1. orthorhombic CaTi2O4 (Cmcm), platinum on the calcium site (Pt_Ca), 1 in 6: DFT-r2SCAN substitution energy 5.49 eV